monoclinic Hg5W18O54 (No. 8) / HSE06 hybrid DFT / computed band gap 0.7 eV
monoclinic Ta2RhZn (No. 12) / r2SCAN meta-GGA / volume 16 Å³ per atom
tetragonal K2HgSnTe4 (100) surface (No. 121) / r2SCAN+rVV10 / surface energy 0.3 J/m²
NbMoMn3P5 (Pmma) / r2SCAN+rVV10 / largest atomic moment 2.31 μB / magnetisation 0.00 T / size of the spin polarisation at Fermi level 0.00 % / lead of parallel spins over the best other order -100 meV per magnetic atom
tetragonal SrCu2RhN3 (No. 129) / r2SCAN meta-GGA / volume 16 Å³ per atom
orthorhombic Ba2Tc3O8 (100) surface (No. 65) / r2SCAN meta-GGA (remark: may be polar) / surface energy 1.2 J/m²
triclinic Cs10CrO5(N3)5F (No. 1) / r2SCAN+rVV10 / bulk modulus 17 GPa
hexagonal BaY2MnHPO2F2 (No. 186) / r2SCAN meta-GGA / computed least direct gap 1.20 eV
tetragonal Tl8PbInTe6 (No. 87) / r2SCAN+rVV10 / formation energy -0.4 eV per atom
hexagonal Sc3BSe6 (No. 187) / r2SCAN+rVV10 / density 4.09 g/cm³ / energy above competing phases 281 meV/atom / cohesive energy 4.77 eV/atom
monoclinic NiCoSnO5 (No. 9) / r2SCAN+U+rVV10 / formation energy -1.3 eV per atom
NaFe2SbO6 (Pbcm), (012) surface / r2SCAN+U / surface energy 1.1 J/m²
orthorhombic NaRuO3 (No. 62) / HSE06 hybrid DFT / largest atomic moment 1.48 μB / magnetisation 0.00 T
cubic CsI (No. 225) / r2SCAN+rVV10 / density 3.82 g/cm³ / cohesive energy 2.88 eV/atom; vs observed: CsI (CsCl type, Pm-3m): density = 4.5 g/cm³ (single crystal); CsI (Pm-3m): cohesive energy = 128.3 kcal/mol, or 2.782 eV per atom (298 K)
monoclinic Fe2MoO6 (No. 14) / r2SCAN+U / gain of a spin spiral over the lowest collinear order 5.3 meV per magnetic atom / twist of the spin spiral 235 ° per nm / period of the spin spiral 15 Å / angle from collinear of the spiral's nearest spins that turn 48 °
triclinic Mn2SiO5 (No. 2), double counting: following, bands: pbesol, kelvin: 600 / PBEsol+DMFT at 600 K, paramagnetic / paramagnet's largest lasting local moment along one axis by DMFT 4.85 μB / largest instantaneous local moment along one axis by DMFT 4.86 μB
Co3Ga2 (R-3m) / r2SCAN+rVV10 / density 9.13 g/cm³ / energy above competing phases 18 meV/atom / cohesive energy 4.36 eV/atom / states at Fermi level 0.37 per eV per atom
BaY2WTe6 (P21/m) / r2SCAN+rVV10 / formation energy -1.2 eV per atom
tetragonal MgZnNiPtS4 (No. 129) / r2SCAN+rVV10 / volume 16 Å³ per atom
monoclinic MnCo3B4 (No. 6) / r2SCAN meta-GGA / shear modulus 143 GPa / Young's modulus 363 GPa
orthorhombic Ti2Nb3Fe10Sn5 (No. 71) / r2SCAN meta-GGA / formation energy -0.1 eV per atom
hexagonal NdNi2SbO6 (No. 176) / r2SCAN+U+rVV10 / volume 12 Å³ per atom
Co9Si (Imma), (001) surface / r2SCAN meta-GGA / surface energy 1.8 J/m²
orthorhombic GdCu3O3 (No. 56) / r2SCAN meta-GGA / formation energy -1.6 eV per atom
monoclinic LaAuRuO4 (No. 11) / r2SCAN meta-GGA / largest atomic moment 1.04 μB / magnetisation 0.00 T / size of the spin polarisation at Fermi level 0.00 % / lead of parallel spins over the best other order -5 meV per magnetic atom
monoclinic CaSn(CO3)2 (No. 7) / r2SCAN meta-GGA / magnetic moment 0.0 μB per atom
MnP-type VAs / DFT (PBEsol) / magnetic moment 0.0 μB per atom
zircon-type ScAsO4 / HSE06 hybrid DFT / computed least direct gap 6.00 eV
orthorhombic HgF2 (No. 64) / r2SCAN meta-GGA / density 9.32 g/cm³ / energy above competing phases 22 meV/atom / cohesive energy 2.33 eV/atom; vs observed: HgF2 (Fm-3m): cohesive energy = 2.25 eV per atom (heats of formation)
orthorhombic Ca2Fe2TaN5 (No. 62) / r2SCAN meta-GGA / density 5.19 g/cm³ / energy above competing phases 47 meV/atom / cohesive energy 5.44 eV/atom
monoclinic Au2ScRuO6 (No. 5) / r2SCAN meta-GGA / density 8.50 g/cm³ / energy above competing phases 55 meV/atom / cohesive energy 4.76 eV/atom / states at Fermi level 0.22 per eV per atom
orthorhombic Fe12Pd4N3 (No. 25) / r2SCAN meta-GGA / volume 12 Å³ per atom